At the rev-vdW-DF2 on r2SCAN+rVV10 geometries level, one Cl2 molecule in BPSG (Si$_{28}$B$_{6}$P$_{4}$O$_{75}$ model, Si:B:P = 14:3:2) (at one cell's bottleneck, in a ring of 11 Si, 2 B, 1 P and 14 O atoms, centred 1.82 Å from the nearest atom of the undisturbed glass, closest contact Cl to O 2.68 Å) (remark: not checked against measurements; the glass is a bond-switching model) shows a permeation barrier (highest point on the lowest-barrier path through the glass, relative to the free gas) of 1.09 eV and an energy barrier for diffusion along the easiest path through the glass (highest point minus lowest-energy site) of 1.49 eV.